crystal & symmetry & case & functional & net spin moment [μB/atom] \\
\hline
ScMn$_{6}$Sn$_{6}$ intermetallic & P6/mmm, No. 191 & antiferromagnetic order between adjacent (0001) planes & PBEsol & 0.00 \\